Simulation summary

When HfTe in No. 129 is calculated with optB86b-vdW, the net moment is 0.00 μB/atom.